{"compound": "clean copper (111) surface", "system": "reaction MoCl5 → MoCl4* + Cl* at a full inhibitor layer of acetic acid (bound by AcOH → C2H3O2* + ½ H2; 6.7 per nm²), simulation cell cross-section 1.48 nm²", "method": "rev-vdW-DF2//r²SCAN+rVV10", "remark": "not checked against measurements; the adsorbed precursor is ionized, so this holds only at about one per cell; the inhibitors move aside, over an unknown barrier", "activation barrier (from the adsorbed state) [eV]": 1.44}
{"compound": "W", "space_group": "Im-3m", "system": "N trapped at a vacancy, N next to 5 W, including the vacancy's formation, N taken from NH3 with release of H2", "method": "r²SCAN", "remark": "not checked against measurements", "solution energy (without zero-point energy) [eV]": 3.44, "solution energy (with zero-point energy) [eV]": 3.02}
{"compound": "alpha-aluminium oxide", "space_group": "R-3c", "system": "substitutional Se impurity at the O site, net spin 1 μB at charge +3 and 0 μB at charge +2, in a metastable form at charge +3 and +2", "method": "DD-r²SCAN", "remark": "one charge is never the lowest (negative U); one vibration describes it poorly; other motions may carry the capture; such barriers missed their lab check, and real ones can be far lower", "Marcus capture barrier (hole capture at charge +2) [eV]": 0.18}
{"compound": "β-gallia", "space_group": "C2/m", "system": "substitutional Mn impurity at the Ga site, on Ga bonded to 6 O at 2.00 Å on average, magnetization 3 μB per cell at charge +1 and 4 μB per cell at charge 0", "method": "DD-r²SCAN", "remark": "such values missed their lab check", "relaxation energy (charge +1, from the geometry of charge 0) [eV]": 1.29, "Huang Rhys factor (charge +1, from the geometry of charge 0)": 24, "effective phonon energy (charge +1, along the +1/0 configuration coordinate) [meV]": 49, "relaxation energy (charge 0, from the geometry of charge +1) [eV]": 1.41, "Huang Rhys factor (charge 0, from the geometry of charge +1)": 29, "effective phonon energy (charge 0, along the +1/0 configuration coordinate) [meV]": 44}
{"compound": "gas-phase ion-pair formation e⁻ + As(iPr)Cl2 → AsCl2⁻ + iPr⁺ + e⁻", "method": "CCSD(T)//ωB97X-D3(BJ)", "remark": "not checked against measurements; a ground state's spin is unsure", "thermochemical threshold energy at 0 K [eV]": 8.19}
{"compound": "neutral Rb atom interacting with a neutral Cs atom in vacuum", "system": "different orbitals for different spins, lowest state found", "method": "scalar-relativistic r²SCAN", "expectation value of S² (3.75 Å apart)": 0.14}
{"compound": "SiHOC(CH3)(CHC(CH3)(O))* → acac* + SiH* on the Ru/Si-terminated (110) surface of CsCl-type RuSi", "system": "acac: acetylacetonate", "method": "optB88-vdW//rev-vdW-DF2", "remark": "not checked against measurements", "reaction energy (each species adsorbed separately) [eV]": 0.64}
{"compound": "tetragonal Ta5As4", "space_group": "I4/m", "system": "geometry optimized at the r²SCAN level", "method": "LAK + Boltzmann transport with a constant mean free path", "remark": "not checked against measurements", "transverse orbital magnetoresistance Δρ/ρ (averaged over three axes, with field times mean free path at 100 T nm) [%]": 2.9, "transverse orbital magnetoresistance Δρ/ρ (averaged over three axes, with field times mean free path at 1000 T nm) [%]": 67, "longitudinal orbital magnetoresistance Δρ/ρ (averaged over three axes, with field times mean free path at 100 T nm) [%]": 1.9, "longitudinal orbital magnetoresistance Δρ/ρ (averaged over three axes, with field times mean free path at 1000 T nm) [%]": 41}